DFT results

| Formula | Symmetry | Functional | Calculated energy gap [eV] |
|---|---|---|---|
| AuUP₂ | I4/mmm, No. 139 | DFT (LDA) | 0.00 |